Calculated properties

According to r²SCAN+rVV10, Hf(OMe)4 adsorbed on Si(100)-(2×1), with one H on each dimer atom (coverage 0.85 per nm², intact) has an adsorbate net charge from Bader analysis of -0.02 e and a shift in the local vacuum level above the surface upon adsorption of -0.35 eV.
At the rev-vdW-DF2 level, CHCHCH on the Si-terminated (111) surface of NiSi$_2$ shows a q$_{ads}$ (Bader) of -1.48 e, a work function shift on adsorption at 1 adsorbate per 1.15 nm² of -0.26 eV and a highest harmonic vibrational frequency of the adsorbate of 3060 1/cm.